Measurements on KO3Cl (P21/m) find a size of the birefringence of 0.115 (at 589 nm). Measurements on KO3Cl (monoclinic, P21/m) find a refractive index of 1.409 (at 589 nm, lower of two listed indices). Within PBE, KO3Cl [R3m] is found to have a lowest optical phonon at the zone centre (negative if imaginary) of 67.97 cm⁻¹, a mean electronic relative permittivity of 2.300, a long-wavelength refractive index (mean over directions) of 1.516 and a birefringence (extraordinary less ordinary index) of -0.121.
Experimentally, unstrained InP (zincblende, F-43m) has a density of 4.78 g/cm³. Within PBE, zinc-blende InP (+2% biaxial strain parallel to (001)) is found to have a density of 4.481 g/cm³, a mean distance to the nearest neighbour of 2.599 Å, a shortest distance from P to its first shell of neighbours of 2.599 Å, a longest distance from P to its first shell of neighbours of 2.599 Å and a strain normal to the (001) plane of -2.136 %.
ZrTiSi2 [Cmmm] was studied in PBE, where its volume equals 16.4 Å³ per atom.
Within revTPSS, ZrPt2Se6 [P-3m1] is found to have a density of states within about 0.2 eV of the Fermi level of 0.151 states/eV per atom.
HfSiO4 [R-3m] was studied in HSE06, where its calculated smallest direct gap equals 3.168 eV.
ZnSiN2 [R3m] was studied in PBE, where its hole mass (harmonic mean over directions) equals 0.527 m_e.
Measurements on SnO2 (P42/mnm) find an electron mass of 0.3 m_e (density-of-states). anatase-type SnO2 [I41/amd] was studied in SCAN, where its mean electron mass equals 0.24 electron masses.
Within PBE, CdMnTi2O6 [R3] is found to have a lattice constant a of 5.225 Å, a lattice constant c of 14.62 Å, a density of 5.176 g/cm³, a mean distance to the nearest neighbour of 1.946 Å, a shortest distance from Mn to its first shell of neighbours of 2.103 Å and a longest distance from Mn to its first shell of neighbours of 2.290 Å.
ZnAl2SnN4 [Pm] was studied in PBE, where its mean electron mass equals 0.17 electron masses.
Within LDA, Ga5AlP6 [P3m1] (+1% axial strain in the [1-100] direction) is found to have a hole mass (harmonic mean over directions) of 0.244 m_e.
Within r2SCAN, Sn2CGe [Pmm2] (at 3 GPa) is found to have a density of states within about 0.2 eV of the Fermi level of 0.255 states/eV per atom and a mean Fermi velocity of 8.481 10⁵ m/s.
Co3Ni3Cd2C2 [P4mm] was studied in LDA (remark: doubtful), where its volume equals 10.6 Å³ per atom.
Within SevenNet-0 (machine-learned potential), Mg2Mn3AlTe8 [R-3m] (remark: without LO-TO splitting) is found to have a top optical phonon of 251 cm⁻¹.
Within PBE, PtNi7Ge7Si [Cm] (remark: doubtful: it includes the strain energy of another functional's geometry) is found to have an energy of formation of -0.28 eV per atom.
Within PBEsol, In4SbAs3 [P-43m] is found to have a volume of 29.6 Å³ per atom.
Zr5Bi3Sb [P63/mcm] was studied in PBE, where its energy of formation equals -0.43 eV per atom.
CsW2O6 [Fd-3m] (+2% biaxial strain parallel to (001)) was studied in LDA (remark: doubtful), where its density of states within about 0.4 eV of the Fermi level equals 0.503 states/eV per atom.
Within SevenNet-l3i5 (machine-learned potential), Fe2PBr [R3m] is found to have an energy of formation of -0.03 eV per atom.
Within r2SCAN, CdMg4O5 [I-4m2] is found to have a volume of 12.7 Å³ per atom.
NaBaTiBiO6 [F-43m] was studied in revPBE, where its mean electron mass equals 0.34 electron masses.
Within PBE, a two-dimensional (2D) nanosheet of GaSe is found to have a calculated smallest direct gap of 1.909 eV.
PbCaZr2O6 [P4/mmm] was studied in PBEsol (remark: doubtful: it includes the strain energy of another functional's geometry), where its energy of formation equals -2.96 eV per atom.
Within HSE06@PBE, InGa5PAs5 [Cm] is found to have a calculated smallest direct gap of 0.802 eV.
When GaSb (F-43m) is measured, the Knoop hardness is 4.39 GPa (single crystal), the longitudinal speed of sound is 4.3 km/s, the transverse speed of sound is 2.52 km/s and the Debye temperature is 266 K (zincblende, 300 K). Within PBE+D3(BJ), zinc-blende GaSb is found to have a Vickers hardness (empirical estimate) of 4.592 GPa, a longitudinal speed of sound in a polycrystal of 4.071 km/s, a transverse speed of sound in a polycrystal of 2.345 km/s and an elastic Debye temperature of 253.1 K.